Compound  Symmetry  Functional  Lowest optical-branch frequency at the BZ center (negative for an imaginary mode) [cm^-1]
Al5NAs3Sb  Cm  PET-OMat-S (machine-learned potential)  37.94
CoPtAgCu  Pmm2  EAM (force field)  77.08
Sr5Cu  P4/mmm  GGA-PBEsol  36.29
BaPdO3  P63/mmc  MACE-MPA-0 (machine-learned potential)  -76.29